First-principles data

r2SCAN+U predicts that the cesium uranium chloride Cs2UCl7 [C2/c, #15] has an abs(m_spin) on U (SOC) of 0.99 μB and a net spin moment with SOC of 0.92 μB per formula unit.
r2SCAN+rVV10 predicts that KCaNpCl6 [P-31c] has an abs(m_spin) on Np (SOC) of 3.55 μB.
r2SCAN+rVV10 gives Tl2Ag2USe4 [C2/m] an abs(m_spin) on U (SOC) of 1.92 μB and a net spin moment with SOC of 1.92 μB per formula unit.
r2SCAN+U predicts that Cs2UCl6 (dicesium uranium hexachloride) [P-3m1, #164] has an abs(m_spin) on U (SOC) of 1.77 μB and a net spin moment with SOC of 1.90 μB per formula unit.
r2SCAN predicts that the barium bismuth ruthenium oxide Ba3BiRu2O9 [P-3m1, #164] has an abs(m_spin) on Ru (SOC) of 1.35 μB.
r2SCAN gives the Ti-Cr-Ir compound Ti5CrIr4 [P4/mmm, #123] an abs(m_spin) on Cr (SOC) of 1.10 μB.
r2SCAN predicts that Fe5RhIr2 [I4/mmm] has an abs(m_spin) on Rh (SOC) of 1.11 μB, an abs(m_spin) on Ir (SOC) of 0.89 μB and a net spin moment with SOC of 18.45 μB per formula unit.
r2SCAN+U predicts that LiAmVF6 [P-31c] has an abs(m_spin) on Am (SOC) of 5.49 μB, an abs(m_spin) on V (SOC) of 2.09 μB and a net spin moment with SOC of 8.85 μB per formula unit.
r2SCAN gives YbSnTeO6 [P312, #149] an abs(m_spin) on Yb (SOC) of 0.23 μB.
r2SCAN+rVV10 predicts that the lithium thallium uranium selenide LiTl2USe4 [P2/m, #10] has an abs(m_spin) on U (SOC) of 1.24 μB.
r2SCAN+U predicts that the iron gold oxide FeAuO3 [C2/m, #12] has an abs(m_spin) on Fe (SOC) of 3.81 μB.
r2SCAN predicts that FrCm2F8 [C2/m] has a size of the spin moment μ_S per curium atom with spin-orbit interaction included of 5.82 μB and a net spin moment with SOC of 12.63 μB per formula unit.
r2SCAN+rVV10 gives VOTe [Pmmn, #59] an abs(m_spin) on V (SOC) of 1.39 μB, an abs(m_spin) on Te (SOC) of 0.17 μB and a net spin moment with SOC of 1.56 μB per formula unit.
r2SCAN+U gives the barium niobium tungsten oxide Ba2Nb3WO12 [R-3m, #166] an abs(m_spin) on W (SOC) of 0.42 μB.
r2SCAN predicts that the Th-Mn-Al compound ThMn4Al8 [I4/mmm, #139] has an abs(m_spin) on Mn (SOC) of 2.93 μB.
r2SCAN gives NbVAu [Fmm2] an abs(m_spin) on V (SOC) of 1.27 μB.
r2SCAN predicts that V2CSb [R-3m, #166] has an abs(m_spin) on V (SOC) of 0.68 μB.
r2SCAN+U predicts that Ce3CmZr4O14 [R-3m, #166] has an abs(m_spin) on Ce (SOC) of 0.93 μB, a size of the spin moment μ_S per curium atom with spin-orbit interaction included of 6.20 μB and a net spin moment with SOC of 9.80 μB per formula unit.
r2SCAN+U+rVV10 predicts that the manganese platinum iodide MnPtI6 [P-31m, #162] has an abs(m_spin) on Mn (SOC) of 4.57 μB.
r2SCAN predicts that UH2Te [Pmmn] has an abs(m_spin) on U (SOC) of 1.57 μB.
r2SCAN+rVV10 predicts that the lanthanum bismuth antimonide La8Bi3Sb3 [C2, #5] has an abs(m_spin) on La (SOC) of 0.18 μB and a net spin moment with SOC of 3.52 μB per formula unit.
r2SCAN+U predicts that the manganese vanadium tungsten oxide MnVWO6 [P-1, #2] has an abs(m_spin) on Mn (SOC) of 4.23 μB and an abs(m_spin) on V (SOC) of 0.77 μB.
r2SCAN gives MnAu5Al2 [Pbam] an abs(m_spin) on Mn (SOC) of 4.06 μB.
r2SCAN+U+rVV10 gives RbTlMnBr6 [P-31c] an abs(m_spin) on Mn (SOC) of 3.59 μB and a net spin moment with SOC of 3.04 μB per formula unit.